Computed values

[r²SCAN] Cu4AgPt2 [R3m, rhombohedral], (11-20)-oriented surface, 6.7 Å film: vacuum work function = 4.56 eV
[HSE06] BaSbAs [P3m1, trigonal], (11-20)-oriented surface, 14.4 Å film: vacuum work function = 3.57 eV
[PBEsol] NaCd4As3 [R-3m], (11-20) surface, 6.7 Å film: vacuum work function = 4.57 eV
[r²SCAN] Co5Fe [P-62m, hexagonal], (10-10)-oriented surface, 3.7 Å film: vacuum work function = 4.49 eV